First-principles data

RPA@PBEsol gives Fe3Ni (P4/mmm, #123) (remark: doubtful: it includes the strain energy of another functional's geometry) an enthalpy of formation of 0.0 eV/atom.
hybrid DFT (HSE06) predicts that Mg2ZnP2 (Ibam, #72) (remark: doubtful: it includes the strain energy of another functional's geometry) has an enthalpy of formation of -0.5 eV/atom.
DFT (PBEsol) gives Na2LiWO3Cl3 (R3, #146) an enthalpy of formation of -1.9 eV/atom.
TM predicts that HfMnC (P-62m, #189) has an enthalpy of formation of -0.5 eV/atom.
PET-OMat-S (machine-learned potential) gives FePTe (P21/c) an enthalpy of formation of -0.4 eV/atom.
optPBE-vdW predicts that Ti3SiB (Cmcm, #63) has an enthalpy of formation of -0.6 eV/atom.
MS-PBEl predicts that SrCd5 (F-43m, #216) has an enthalpy of formation of -0.2 eV/atom.
hybrid DFT (HSE06) gives ScTi2N3 (P-3m1) an enthalpy of formation of -1.9 eV/atom.